First-principles data

YIrSn in Pnma by r2SCAN => elastic constant C$_{44}$ 55.4 GPa, elastic constant C$_{55}$ 17.6 GPa, elastic constant C$_{66}$ 39.5 GPa
Pt$_3$Er$_5$ in P6$_3$/mcm by r2SCAN => ħω_p 2.69 eV, root mean square (RMS) electron velocity on the Fermi surface 2.74 ×10⁵ m/s, product of electrical resistivity ρ and carrier mean free path λ 19.7 ×10⁻¹⁶ Ω m², lowest plasma frequency ω$_p$ 2.23 eV, maximum plasma frequency 3.42 eV, ρλ product along the best axis 12.6 ×10⁻¹⁶ Ω m²
CaZn2(BO3)2 in P-3 by r²SCAN+rVV10 => rate of change of the band gap with pressure 62.7 meV/GPa, computed volume deformation potential of the band gap a$_V$ -3.35 eV, computed hydrostatic deformation potential of the lowest direct gap (dE/d ln V) -3.60 eV, modulus of hydrostatic compression 53.5 GPa
GaAu$_6$La$_2$ in P$\bar{3}$m1 by r2SCAN => n(Ga 4s) per atom summed over filled states 1.3, gallium 4s band centre (filled states only, Fermi level at zero) -6.84 eV, n(Ga 4p) per atom summed over filled states 2.5, gallium 4p band centre (filled states only, Fermi level at zero) -3.38 eV
titanium diarsenide (TiAs$_2$) in I4/mcm by r2SCAN => ε$_2$^inter(0.5 eV) 14, ε$_2$^inter(0.75 eV) 20, ε$_2$^inter(1 eV) 16, ε$_2$^inter(1.25 eV) 23, ε$_2$^inter(1.5 eV) 24, ε$_2$^inter(2 eV) 30
V$_2$Co$_2$MgO$_8$ in C2/m by r²SCAN+U => rate of change of the band gap with pressure -20.7 meV/GPa, computed volume deformation potential of the band gap a$_V$ 2.77 eV, computed hydrostatic deformation potential of the lowest direct gap (dE/d ln V) 2.38 eV, slope of ln(magnetic moment) vs. ln(volume) 0.06, modulus of hydrostatic compression 134 GPa
YGdH$_2$I$_4$ in P$\bar{6}$m2 by HSE06 => computed smallest direct band-gap energy E$_g$,dir 3.84 eV, computed energy gap including spin-orbit interaction 3.36 eV
Al$_8$Ni$_4$Ca in I4/mmm by r2SCAN => ⟨ε$_2$^inter⟩ (800–2500 nm) 42
Ni$_3$Zn$_2$SbO$_8$ in R$\bar{3}$m by r²SCAN+U => E$_{form}$ -1.49 eV atom⁻¹
Ni$_7$Lu$_3$B$_2$ in P6$_3$/mmc by r2SCAN => bulk resistivity times mean free path along the axis where the product is largest 24.1 ×10⁻¹⁶ Ω m²
GeVS2 in P63/mmc by r2SCAN => magnetic moment per atom 0.00 μB per atom
FeGe2F6 in C2/c by r²SCAN+U+rVV10 => bulk elastic modulus 24 GPa